Simulation summary

Calculations on AlB2-type B2Zr (uniaxially strained by -3% along [1-100], zero transverse strain) with r2SCAN yield a mean density of states in a window of roughly ±0.2 eV centred on EF of 0.095 states/eV per atom, an E(ε) − E(0) of 17.72 meV per atom and a uniaxial stress (tension positive) of -19.07 GPa. With r2SCAN+D3(BJ), we obtain for C2N2Te4 (space group P2_1/c, #14) (remark: doubtful: it includes the strain energy of another functional's geometry) a heat of formation of 0.48 eV atom⁻¹. Calculations on wolframite InTaO4 (space group P2/c) (+2% biaxial strain in the (010) plane, other dimensions held) with r2SCAN yield an optical transition energy (median) of 7.825 eV, an E(ε) − E(0) of 12.30 meV per atom and a direction-averaged in-plane stress σip (positive for tension) of 8.271 GPa. Calculations on Br4KLa (space group P4/mmm, #123) with BEEF-vdW yield a calculated smallest direct gap of 2.086 eV. With HLE17, we obtain for B3N4Sb (space group Cm, #8) (constrained to the AlB3N4 lattice) a conduction-band effective mass of 0.66 m_e. With optB88-vdW, we obtain for Ca2NiO4 (space group Fd-3m) (on the lattice of Sr2NiO4) a net spin moment of 0.57 μ_B/atom. When unstrained BFe2 (CuAl2 type, I4/mcm) is measured, a = 5.109, c = 4.25 Å. When unstrained BFe2 (I4/mcm) is measured, the density is 7.43 g/cm³. With PBEsol, we obtain for BFe2 (space group I4/mcm, #140) (-1.2% (001) biaxial strain) a lattice parameter a of 4.928 angstrom, a lattice parameter c of 4.192 angstrom, a mass density of 7.994 g cm⁻³, a mean nearest-neighbour distance of 2.110 angstrom, a minimum first-shell coordination distance d_min of B of 2.096 angstrom and a distance from boron to the furthest atom in its first coordination sphere of 2.117 angstrom. With optPBE-vdW, we obtain for Zn4SSe2Te (space group C222) a calculated smallest direct gap of 1.237 eV. With PBEsol, we obtain for inverse Heusler FeGaTi2 (ε_[111] = +2.4%, uniaxial) a V/N of 13.6 Å³ per atom. With HSE06, we obtain for LiS2Yb (space group R-3m, #166) (remark: 4f levels left out) a calculated band gap of 2.96 eV. With vdW-DF-cx, we obtain for In2N6Sc3Y (space group Amm2, #38) (remark: doubtful) a harmonic average of the effective mass of holes over crystal directions of 0.450 m_e. Calculations on GaN4Sc2Y (space group Cm, #8) with optB88-vdW yield a harmonic average of the effective mass of holes over crystal directions of 0.517 m_e.